Formula  Case  Theory  Remark  C_Q (e²qQ/h) of ⁷¹Ga [MHz]
amorphous InGaZnO4 (cooled at 3 K/ps)  Ga atom (bonded to 5 O; 3.39 Å from the defect) at an O vacancy (charge +2; the missing O was bonded to 3 In; nearest metals In at 2.2 Å, In at 2.3 Å, In at 2.4 Å, Zn at 2.8 Å and Ga at 3.4 Å)  LAK on r2SCAN geometries  such values missed their lab check; a learned potential made the glass; includes a lasting rearrangement of the glass  22.0